Simulation summary

crystal & space group & theory & formation energy [eV atom⁻¹] \\
\hline
GdMg$_3$N$_3$ & P6$_3$/mmc & r²SCAN & -1.12 \\
Ag$_6$Al$_{11}$Cu$_6$S$_{24}$Tl & C2 & r2SCANh & -0.89 \\
Al$_{13}$Ti$_7$ & P4/mmm & r²SCAN & -0.37 \\
KSb$_{10}$SnTi$_9$ & P6/mmm & r2SCAN+rVV10 & -0.48 \\
H$_2$O$_8$P$_2$Si & P1 & r2SCAN+rVV10 & -2.23 \\
O$_{11}$Ta$_4$Tl$_2$ & R-3c & HSE06 & -2.56 \\
NdTaO$_4$ (neodymium tantalate) & P2$_1$/c & PBE0 & -3.35 \\
AgBeAlTe3 & C2221 & r2SCAN+rVV10 & -0.38 \\
Nd2IrAg & P21/m & r²SCAN & -0.57 \\
Li$_2$O$_8$PtTi$_2$Zn & P2$_1$2$_1$2$_1$ & r²SCAN & -2.32 \\
Se$_5$SnSr$_2$ & P2$_1$2$_1$2 & r2SCAN+rVV10 & -1.39 \\
O$_3$RaZr & Pm-3m & r²SCAN & -3.53 \\
CaNi5Pt42 & C2/m & r²SCAN & -0.09 \\
pyrite-type MgSe$_2$ & - & r²SCAN & -0.99 \\
AuCa$_{24}$Mg$_7$O$_{32}$ & C2/m & PBE0 & -2.79 \\
HfLi$_2$Nb$_6$O$_{11}$ & P-3m1 & r2SCAN0 & -2.72 \\